Crystal; Symmetry; Case; Method; Remark; Result
Sc4AuSe3; P2/c; -; r2SCAN; -; "length of lattice vector a 6.845 Å; b 7.788 Å; c-axis length 6.619 Å"
Ni3InBi; P-6m2; -; r2SCAN; -; electronic density of states near the Fermi level (within about 0.2 eV) 0.589 states/eV per atom
In4GaTe3Se2; R3m; (010) surface plane, t_film = 8.4 Å; PBEsol; -; "average nearest-neighbor distance ⟨d_NN⟩ 2.761 Å; film thickness t from the outermost nuclear positions 7.064 Å; min. internuclear distance 2.449 Å"
InGaTe; P3m1; (11-20) surface plane, t_film = 8.3 Å; HSE06; -; electron work function 3.84 eV
Hf4SnC2Se; P-6m2; (11-20) surface plane, t_film = 6.7 Å; optPBE-vdW; -; electronic density of states near the Fermi level (within about 0.2 eV) 0.602 states/eV per atom
RhCoNiAl; I-4m2; Ni-site Ga (Ga_Ni), 1-in-8 replacement; r2SCAN; doubtful: the cell's symmetry or starting geometry may have kept it from a lower structure; "electronic density of states near the Fermi level (within about 0.4 eV) 0.571 states/eV per atom; near-E_F spin polarization -43.25 %; net μ_spin per cell 19.06 μ_B; highest spin magnetic moment among all atomic sites 1.677 μ_B"
Ca5P8; C2/m; -; r2SCAN+rVV10; -; "computed largest eigenvalue gap in the neighborhood of the Fermi level 1.391 eV; computed energy gap between occupied and unoccupied states 1.391 eV"
delta-Al3Ni2; -; Al-site Zr (Zr_Al) (6-fold site), 1-in-18 replacement; WC; doubtful: it includes the strain energy of another functional's geometry; substitution energy E_sub 1.27 eV
LaCuSO; R3m; -; TASK; -; median energy of optical transitions 7.236 eV
TlInF3; C2/m; (010) surface plane, t_film = 8.7 Å; r2SCAN; -; IP 5.68 eV
Li4Ba4Bi3Sb; I4mm; -; HSE06; -; formation energy -1.03 eV per atom
In5GaP5As; P3m1; P-site C (C_P) (site 4 of 5), 1-in-20 replacement; r2SCAN; doubtful; "net μ_spin per cell 0.468 μ_B; highest spin magnetic moment among all atomic sites 0.049 μ_B"
La6PSb5; C2/m; -; MACE-MPA-0 (machine-learned potential); without LO-TO splitting; highest-frequency Γ mode without LO–TO splitting 170 1/cm
V4AuSiC2; P-6m2; -; HISS; -; electronic density of states near the Fermi level (within about 0.4 eV) 0.427 states/eV per atom
Ta2W3; P4/mmm; (101) surface, 12.5 Å film; HSE06; doubtful: it includes the strain energy of another functional's geometry; E_surf 3.93 J/m2
MnCo5Zn2; I4/mmm; (100) surface plane, t_film = 6.0 Å; HSE06; doubtful; electron work function 4.50 eV
CsGaSe2; C2/c; -; GW (G0W0 from r2SCAN); -; computed band gap 4.09 eV
Ag8Sn; I4/mmm; -; r2SCAN+SOC; -; atomic volume 17.9 Å3/atom
Ce4Cu4O4TeS3; I4mm; -; SOGGA; doubtful: it includes the strain energy of another functional's geometry; mixing energy relative to CeCuOTe and CeCuOS in the P4/nmm structure 16.34 meV/atom
HfTaS2Se2; P2/m; isolated sheet, 1-layer; rev-vdW-DF2; -; formation energy -1.15 eV per atom
Ca3Mg2In3; Immm; (010) surface, 9.8 Å film; HSE12s; doubtful: it includes the strain energy of another functional's geometry; E_surf 0.58 J/m2
Cs2InBr2Cl3; Fmm2; -; PET-OMat-S+D3(BJ) (machine-learned potential); -; compression modulus 10 GPa
Nb3W; R-3m; neutral antisite W on the Nb sublattice (W_Nb), 32-site supercell, μ_Nb at the Nb-rich limit; r2SCAN+SOC; doubtful: it includes the strain energy of another functional's geometry; formation enthalpy -0.04 eV
BaMgZn2; R-3m; -; MVS; -; electronic density of states near the Fermi level (within about 0.4 eV) 0.652 states/eV per atom
PdAgF4; C2/m; -; PBEsol; -; min. internuclear distance 1.956 Å
Ca3La3Pd4; C2; -; HSE06; -; electronic density of states near the Fermi level (within about 0.4 eV) 0.606 states/eV per atom
Sr2MgPt2Sn3; Cm; (010) surface plane, t_film = 6.6 Å; PBEsol; -; electron work function 3.61 eV
Ta2WCN2; P1; -; r2SCAN+rVV10; -; electronic density of states near the Fermi level (within about 0.4 eV) 0.140 states/eV per atom
Ag3Sn; -; (0001) film, about 7 Å thick; PBEsol+D3; -; electron work function 4.56 eV
YIrAl4Si2; P4/mmm; Al-site Ge (Ge_Al), 1-in-16 replacement; PBEsol; -; substitution energy E_sub 0.82 eV
ordered Sn0.1875Ge0.8125; Cm; neutral vacant Ge site (Va_Ge) (site 4 of 13), 48-site supercell, μ_Ge at the Ge-rich limit; SG4; doubtful: it includes the strain energy of another functional's geometry; formation enthalpy -0.39 eV
TiNb6Ga; Amm2; -; r2SCAN; -; "length of lattice vector a 3.382 Å; b 9.069 Å; c-axis length 9.153 Å"